DFT results

- cubic Os-Al compound OsAl [Pm3̄m, No. 221], point defect Ir(Os), rich limits set by the pure elements or spontaneous vacancies, ignoring other compounds: r2SCAN (remark: not checked against measurements) solution energy of Ir under Os-rich conditions, relative to bulk Ir -1.34 eV, solution energy of Ir under Al-rich conditions, relative to bulk Ir -2.22 eV
- orthorhombic titanium silicide TiSi₂ [Cmcm, No. 63], point defect Ir(Si), the lowest of the inequivalent sites, rich limits set by the pure elements or spontaneous vacancies, ignoring other compounds: optB86b-vdW on r²SCAN geometries (remark: not checked against measurements) solution energy of Ir under Ti-rich conditions, relative to bulk Ir -1.29 eV, solution energy of Ir under Si-rich conditions, relative to bulk Ir -0.44 eV
- hexagonal titanium silicide Ti₅Si₃ [P6₃/mcm, No. 193], point defect Cd(Ti), the lowest of the inequivalent sites, rich limits set by the pure elements or spontaneous vacancies, ignoring other compounds: r2SCAN (remark: not checked against measurements) solution energy of Cd under Ti-rich conditions, relative to bulk Cd 2.01 eV, solution energy of Cd under Si-rich conditions, relative to bulk Cd 0.71 eV
- BSG oxide with a 4:15 B-to-Si atomic ratio (simulation cell Si₃₀B₈O₇₂), one HF molecule, at one cell's lowest site, centred 2.64 Å from the nearest atom of the undisturbed glass, closest contact H to O 1.69 Å: rev-vdW-DF2 on r²SCAN+rVV10 geometries (remark: not checked against measurements; the glass is a bond-switching model) dissolution energy (referenced to the free gas, negative if favorable) -0.48 eV